| formula | symmetry | theory | Poisson's ratio (Hill average) | longitudinal speed of sound in a polycrystal [km/s] | transverse speed of sound in a polycrystal [km/s] | elastic Debye temperature [K] |
|---|---|---|---|---|---|---|
| rock-salt MgSe | Fm-3m | r2SCAN | 0.216 | 5.553 | 3.341 | 402.6 |